Simulation summary

We ran r²SCAN+D3(BJ) on C10H4Br2N4S4 [P2_1/c] (at 2 GPa) and found that its longest distance from H to its first shell of neighbours is 1.081 Å and its change in volume is -10.58 %.
We ran HSE06+D3 on C3H7PO2 [P-1] (at 4 GPa) and found that its longest distance from H to its first shell of neighbours is 1.406 Å and its change in volume is -22.30 %.